4H-silicon carbide, vanadium dopant on a Si site next to interstitial H, 4H polytype, charge -2, spin 1, on the quasi-cubic site of Si, about Cs symmetry, nucleus: C with 3 Si at 1.82 to 1.84 Å and 1 V at 2.07 Å, 2.07 Å from the atom with the most spin
functional: PBEsol on HSE06 geometries
isotropic HFCC for ¹³C: -10.6 MHz
b(¹³C) (where A∥ = a + 2b): 0.28 MHz
N↑ − N↓ in the atom's Voronoi cell: 0.002 electrons

carbon (C) (space group Fd-3m, #227), As–N defect pair (As_C–N_C), charge +1, spin 1/2, about Cs symmetry, nucleus: C with 4 C at 1.53 to 1.55 Å, 2.33 Å from the atom with the most spin, mean of 2 alike
functional: DD-PBE0 on HSE06 geometries
isotropic HFCC for ¹³C: 39.2 MHz
b(¹³C) (where A∥ = a + 2b): 3.75 MHz
N↑ − N↓ in the atom's Voronoi cell: 0.034 electrons